{"compound": "monoclinic Cu2Al5 intermetallic", "space_group": "C2/m, no. 12", "method": "DFT-r2SCAN", "mean distance from the Cu site to its 12 nearest neighbours [Å]": 2.737}
{"compound": "Ir2Cu5", "space_group": "C2/m", "method": "DFT-r2SCAN", "mean distance from the Cu site to its 12 nearest neighbours [Å]": 2.596}
{"compound": "monoclinic CoCuAl5 intermetallic", "space_group": "Cm, no. 8", "method": "DFT-r2SCAN", "mean distance from the Cu site to its 12 nearest neighbours [Å]": 2.717}
{"compound": "monoclinic CuPdIn intermetallic", "space_group": "C2/m, no. 12", "method": "DFT-r2SCAN", "mean distance from the Cu site to its 12 nearest neighbours [Å]": 2.807}